## gaseous SnFCl⁻, doublet, anion of: chlorofluorotin
ωB97X-D3(BJ) results
ZPE: 0.055 eV

## gaseous GeH2I2, name: diiodogermane
ωB97X-D3(BJ) results
ZPE: 0.481 eV
lowest harmonic vibrational wavenumber: 74 cm-1
highest harmonic vibrational frequency: 2223 cm-1

## gaseous WO2(OMe)2⁻, doublet, anion of: dimethoxodioxotungsten
ωB97X-D3(BJ) results
ZPE: 2.410 eV

## gaseous InEt⁺, doublet, cation of: ethylindium
ωB97X-D3(BJ) results
ZPE: 1.706 eV
lowest harmonic vibrational wavenumber: 123 cm-1
highest harmonic vibrational frequency: 3206 cm-1

## gaseous SnF3⁺, singlet, cation of: tin trifluoride
ωB97X-D3(BJ) results
ZPE: 0.166 eV

## gaseous TeHPh, name: hydrido(phenyl)tellurium
ωB97X-D3(BJ) results
ZPE: 2.670 eV

## gaseous Ir(MeCp)(chd)⁺, doublet, cation of: (1,3-cyclohexadiene)(methylcyclopentadienyl)iridium
ωB97X-D3(BJ) results
ZPE: 6.544 eV

## gaseous InMe2(OSiMe3), name: dimethyl(trimethylsiloxo)indium
ωB97X-D3(BJ) results
ZPE: 5.091 eV

## gaseous Mo(MeCp)2⁺, quartet, cation of: bis(methylcyclopentadienyl)molybdenum
ωB97X-D3(BJ) results
ZPE: 6.164 eV

## gaseous pyrrole⁺, doublet, cation of: pyrrole
ωB97X-D3(BJ) results
ZPE: 2.252 eV

## gaseous NH2Br, name: bromoamine
ωB97X-D3(BJ) results
ZPE: 0.714 eV

## gaseous HfCl4(NMe3)⁺, doublet, in loosely held pieces, cation of: tetrachloro(trimethylamine)hafnium
ωB97X-D3(BJ) results
ZPE: 3.411 eV

## gaseous GeF2, name: difluorogermylene
ωB97X-D3(BJ) results
ZPE: 0.101 eV

## gaseous InF3(C2H4)⁺, doublet, rearranged, cation of: (ethylene)trifluoroindium
ωB97X-D3(BJ) results
ZPE: 1.617 eV

## gaseous HtBu-amd⁺, doublet, cation of: N,N'-di-tert-butylacetamidine
ωB97X-D3(BJ) results
ZPE: 8.504 eV

## gaseous MoCl5(NH2)⁺, doublet, rearranged, cation of: amidopentachloromolybdenum
ωB97X-D3(BJ) results
ZPE: 0.894 eV